According to r²SCAN ΔSCF, an In atom (with a share of the trapped electrons; neighbours O at 2.09, 2.23, 2.38 and 2.40 Å; nearest metal Zn at 2.65 Å; 1.89 Å from the defect) at an O vacancy (charge 0; the missing O was bonded to 1 In, 1 Ga and 2 Zn; nearest metals In at 1.9 Å, Zn at 2.0 Å, Zn at 2.2 Å, Ga at 2.3 Å and Zn at 3.6 Å) in InGaZnO$_4$ (amorphous, low density, 5.53 g/cm³) (remark: not checked against measurements; a learned potential made the glass) has an In 3d binding energy relative to the average for indium in the defect-free film of -0.58 eV.

At the r²SCAN ΔSCF level, an In atom (neighbours O at 2.03, 2.03, 2.09, 2.34 and 2.40 Å; nearest metal Ga at 3.03 Å; 3.08 Å from the defect) at interstitial H (charge +1; as a hydroxyl; nearest metals Zn at 2.4 Å, In at 2.7 Å, In at 2.9 Å, In at 2.9 Å and In at 2.9 Å) in amorphous mixed oxide of indium, gallium and zinc in the atomic proportions 5:1:3 (remark: not checked against measurements; a learned potential made the glass; includes a lasting rearrangement of the glass; without the cell's charged background, about 0.2 eV higher per unit of positive charge) shows an In 3d binding energy relative to the average for indium in the defect-free film of 0.23 eV.

At the LAK ΔSCF on r²SCAN geometries level, an In atom (neighbours O at 2.06, 2.08, 2.13, 2.20 and 2.28 Å; nearest metal Zn at 3.10 Å; 2.53 Å from the defect) at interstitial H (charge +1; as a hydroxyl; nearest metals In at 2.5 Å, Zn at 2.7 Å, In at 2.8 Å, Ga at 2.9 Å and In at 3.1 Å) in amorphous In-Ga-Zn oxide (In:Ga:Zn = 2:1:2) (remark: not checked against measurements; a learned potential made the glass; without the cell's charged background, about 0.2 eV higher per unit of positive charge) shows an In 3d binding energy relative to the average for indium in the defect-free film of 0.40 eV.

According to HSE06 ΔSCF on r²SCAN geometries, a P dopant on an O site in bixbyite In$_2$O$_3$ in Ia-3 (charge +1, atom: In with 4 O at 2.09 to 2.18 Å and 1 P at 2.34 Å, 2.3 Å from the defect) (remark: such values missed their lab check, which had only other elements) has an In 3d core-level shift relative to the same site in the perfect crystal of 0.30 eV and an In 3d XPS chemical shift vs. the mean of all indium sites in the defect-free crystal of 0.31 eV.

According to HSE06 ΔSCF on r²SCAN geometries, a metal with a share of the trapped electrons at interstitial H (charge -1; with two electrons trapped on metals) in amorphous mixed oxide of indium, gallium and zinc in the atomic proportions 3:1:1 (remark: not checked against measurements; a learned potential made the glass; without the cell's charged background, about 0.2 eV higher per unit of positive charge; most sites may ionize in a larger cell; most sites include a lasting rearrangement of the glass; most sites are probably less stable than at charge +1) has an In 3d binding energy minus its mean value in the defect-free film (averaged over 17 In sites) of -0.52 eV, a lowest In 3d binding energy shift among 17 In sites with respect to the In average in the defect-free film of -1.24 eV, a highest indium 3d binding-energy shift among the 17 sites occupied by indium, with that element's mean in the defect-free film taken as zero of -0.05 eV, a mean In 3d core-level binding-energy shift over the 4 sites bonded to 3 O (relative to the In mean in the defect-free film) of -0.49 eV, a mean In 3d core-level binding-energy shift over the 8 sites bonded to 4 O (relative to the In mean in the defect-free film) of -0.57 eV and a mean In 3d core-level binding-energy shift over the 5 sites bonded to 5 O (relative to the In mean in the defect-free film) of -0.47 eV.

At the LAK ΔSCF on r²SCAN geometries level, an In atom (neighbours O at 2.13, 2.15, 2.18, 2.19 and 2.46 Å; H at 1.86 Å; nearest metal Zn at 3.10 Å; 1.86 Å from the defect) at interstitial H (charge -1; as H on metal; nearest metals In at 1.9 Å, In at 1.9 Å, In at 3.1 Å, Zn at 3.1 Å and Zn at 3.2 Å) in amorphous indium-zinc oxide (1:2 In:Zn) (remark: not checked against measurements; a learned potential made the glass; usually not the lowest form at this charge; without the cell's charged background, about 0.2 eV higher per unit of positive charge) shows an In 3d binding energy relative to the average for indium in the defect-free film of 0.12 eV.

At the HSE06 ΔSCF on r²SCAN geometries level, an In atom (neighbours O at 2.10, 2.11, 2.17, 2.18, 2.22 and 2.49 Å; nearest metal Ga at 2.99 Å) in amorphous mixed oxide of indium, gallium and zinc in the atomic proportions 2:3:1 (defect-free, quenched sample 1) (remark: not checked against measurements; a learned potential made the glass) shows an In 3d binding energy relative to the average for indium in the defect-free film of 0.15 eV.

According to r²SCAN ΔSCF, an In atom (neighbours O at 2.09, 2.14, 2.14, 2.19 and 2.28 Å; nearest metal In at 3.03 Å; 3.03 Å from the defect) at interstitial H (charge +1; as a hydroxyl; nearest metals In at 2.6 Å, In at 2.7 Å, In at 2.7 Å, In at 3.0 Å and Ga at 3.0 Å) in amorphous In-Ga oxide (In:Ga = 1:1) (remark: not checked against measurements; a learned potential made the glass; includes a lasting rearrangement of the glass; without the cell's charged background, about 0.2 eV higher per unit of positive charge) has an In 3d binding energy relative to the average for indium in the defect-free film of 0.71 eV.

At the HSE06 ΔSCF on r²SCAN geometries level, an In atom (with a share of the trapped electrons; neighbours O at 2.08, 2.13, 2.19, 2.29 and 2.42 Å; nearest metal In at 3.03 Å; 2.13 Å from the defect) at an O vacancy (charge 0; the missing O was bonded to 4 In; nearest metals In at 1.9 Å, In at 2.1 Å, In at 2.2 Å, In at 2.6 Å and In at 3.6 Å) in amorphous indium-gallium oxide (2:1 In:Ga) (remark: not checked against measurements; a learned potential made the glass; it may ionize in a larger cell) shows an In 3d binding energy relative to the average for indium in the defect-free film of -0.51 eV.

At the HSE06 ΔSCF on r²SCAN geometries level, an In atom (with a share of the trapped electrons; neighbours O at 2.04, 2.15, 2.28 and 2.29 Å; nearest metal In at 2.78 Å; 2.05 Å from the defect) at an O vacancy holding one H (charge -1; as H on metal; the missing O was bonded to 3 In and 1 Zn; nearest metals In at 2.0 Å, In at 2.1 Å, Zn at 2.3 Å, In at 2.5 Å and Zn at 3.3 Å) in amorphous mixed oxide of indium, gallium and zinc in the atomic proportions 2:1:1 (remark: not checked against measurements; a learned potential made the glass; it may ionize in a larger cell; metals trap two of the electrons, and in HSE06 such forms are almost never as stable as charge +1; includes a lasting rearrangement of the glass; without the cell's charged background, about 0.2 eV higher per unit of positive charge) shows an In 3d binding energy relative to the average for indium in the defect-free film of -0.45 eV.

At the r²SCAN ΔSCF level, an In atom (with a share of the trapped electrons; neighbours O at 2.10, 2.24, 2.28, 2.31 and 2.35 Å; nearest metal Ga at 2.83 Å; 1.9 Å from the defect) at an O vacancy (charge 0; the missing O was bonded to 2 In and 2 Ga; nearest metals Ga at 1.8 Å, In at 1.9 Å, Ga at 2.2 Å, In at 2.7 Å and Ga at 3.3 Å) in amorphous indium-gallium oxide (3:1 In:Ga) (remark: not checked against measurements; a learned potential made the glass; it may ionize in a larger cell) shows an In 3d binding energy relative to the average for indium in the defect-free film of -0.43 eV.

According to LAK ΔSCF on r²SCAN geometries, an In atom (with a share of the trapped electrons; neighbours O at 2.09, 2.11, 2.16 and 2.30 Å; nearest metal In at 2.80 Å; 2.07 Å from the defect) at an O vacancy holding one H (charge -1; as H on metal; the missing O was bonded to 2 In and 1 Zn; nearest metals In at 1.7 Å, In at 2.1 Å, Zn at 2.1 Å, In at 3.4 Å and In at 3.5 Å) in amorphous mixed oxide of indium, gallium and zinc in the atomic proportions 4:2:3 (remark: not checked against measurements; a learned potential made the glass; metals trap two of the electrons, and in HSE06 such forms are almost never as stable as charge +1; without the cell's charged background, about 0.2 eV higher per unit of positive charge) has an In 3d binding energy relative to the average for indium in the defect-free film of -0.38 eV.

At the HSE06 ΔSCF on r²SCAN geometries level, an In atom (with a share of the trapped electrons; neighbours O at 2.17, 2.17, 2.18 and 2.35 Å; nearest metal Zn at 2.91 Å; 5.68 Å from the defect) at interstitial H (charge -1; as a hydroxyl; nearest metals Ga at 2.3 Å, Zn at 2.4 Å, Zn at 2.7 Å, Zn at 2.8 Å and In at 3.0 Å) in amorphous In-Ga-Zn oxide (In:Ga:Zn = 1:3:6) (remark: not checked against measurements; a learned potential made the glass; metals trap two of the electrons, and in HSE06 such forms are almost never as stable as charge +1; without the cell's charged background, about 0.2 eV higher per unit of positive charge) shows an In 3d binding energy relative to the average for indium in the defect-free film of -0.67 eV.

At the HSE06 ΔSCF on r²SCAN geometries level, an In atom (with a share of the trapped electrons; neighbours O at 2.05, 2.08, 2.27, 2.33 and 2.59 Å; nearest metal In at 2.82 Å; 3.59 Å from the defect) at interstitial H (charge -1; as a hydroxyl; nearest metals Zn at 2.2 Å, In at 2.5 Å, In at 2.7 Å, Ga at 3.3 Å and Ga at 3.3 Å) in amorphous mixed oxide of indium, gallium and zinc in the atomic proportions 3:1:2 (remark: not checked against measurements; a learned potential made the glass; the structure isn't a minimum in HSE06; it may ionize in a larger cell; metals trap two of the electrons, and in HSE06 such forms are almost never as stable as charge +1; includes a lasting rearrangement of the glass; without the cell's charged background, about 0.2 eV higher per unit of positive charge) shows an In 3d binding energy relative to the average for indium in the defect-free film of -0.22 eV.

According to r²SCAN ΔSCF, an In atom (neighbours O at 2.07, 2.14, 2.20 and 2.21 Å; H at 1.81 Å; nearest metal Zn at 2.94 Å; 1.81 Å from the defect) at interstitial H (charge -1; as H on metal; nearest metals In at 1.8 Å, Zn at 2.3 Å, Zn at 2.6 Å, Zn at 2.7 Å and In at 3.2 Å) in amorphous In-Zn oxide (In:Zn = 1:1) (remark: not checked against measurements; a learned potential made the glass; usually not the lowest form at this charge; without the cell's charged background, about 0.2 eV higher per unit of positive charge) has an In 3d binding energy relative to the average for indium in the defect-free film of -0.43 eV.

According to r²SCAN ΔSCF, an In atom (with a share of the trapped electrons; neighbours O at 2.07, 2.13 and 2.13 Å; H at 2.34 Å; nearest metal In at 2.97 Å; 1.66 Å from the defect) at an O vacancy holding one H (charge -1; as H on metal; the missing O was bonded to 3 In and 1 Zn; nearest metals In at 1.7 Å, In at 2.0 Å, In at 2.3 Å, In at 3.5 Å and In at 3.9 Å) in amorphous mixed oxide of indium, gallium and zinc in the atomic proportions 10:1:1 (remark: not checked against measurements; a learned potential made the glass; it may ionize in a larger cell; metals trap two of the electrons, and in HSE06 such forms are almost never as stable as charge +1; without the cell's charged background, about 0.2 eV higher per unit of positive charge) has an In 3d binding energy relative to the average for indium in the defect-free film of -0.25 eV.

At the LAK ΔSCF on r²SCAN geometries level, an In atom (with a share of the trapped electrons; neighbours O at 2.10, 2.17 and 2.28 Å; nearest metal Ga at 2.66 Å; 1.72 Å from the defect) at an O vacancy holding one H (charge -1; as H on metal; the missing O was bonded to 1 In, 2 Ga and 1 Zn; nearest metals Ga at 1.3 Å, In at 1.7 Å, Zn at 2.7 Å, Ga at 3.1 Å and Zn at 3.3 Å) in amorphous mixed oxide of indium, gallium and zinc in the atomic proportions 2:1:3 (remark: not checked against measurements; a learned potential made the glass; metals trap two of the electrons, and in HSE06 such forms are almost never as stable as charge +1; without the cell's charged background, about 0.2 eV higher per unit of positive charge) shows an In 3d binding energy relative to the average for indium in the defect-free film of -0.12 eV.

According to LAK ΔSCF on r²SCAN geometries, an In atom (with a share of the trapped electrons; neighbours O at 2.08, 2.12 and 2.17 Å; nearest metal Zn at 2.58 Å; 1.5 Å from the defect) at an O vacancy (charge 0; the missing O was bonded to 1 In and 3 Zn; nearest metals In at 1.5 Å, Zn at 1.8 Å, Zn at 1.9 Å, Zn at 2.6 Å and Zn at 3.0 Å) in amorphous In-Ga-Zn oxide (In:Ga:Zn = 5:1:6) (remark: not checked against measurements; a learned potential made the glass) has an In 3d binding energy relative to the average for indium in the defect-free film of -0.32 eV.

At the HSE06 ΔSCF on r²SCAN geometries level, an In atom (with a share of the trapped electrons; neighbours O at 2.07, 2.10 and 2.19 Å; nearest metal In at 2.98 Å; 1.69 Å from the defect) at an O vacancy (charge 0; the missing O was bonded to 4 In; nearest metals In at 1.7 Å, In at 1.9 Å, In at 2.4 Å, In at 2.7 Å and In at 3.5 Å) in amorphous mixed oxide of indium, gallium and zinc in the atomic proportions 4:1:1 (remark: not checked against measurements; a learned potential made the glass) shows an In 3d binding energy relative to the average for indium in the defect-free film of 0.03 eV.